DFT results

With DFT-LDA, we obtain for the (101) surface of U2N2Te (I4/mmm) (3.7 Å film) a calculated bandgap of 0.00 eV.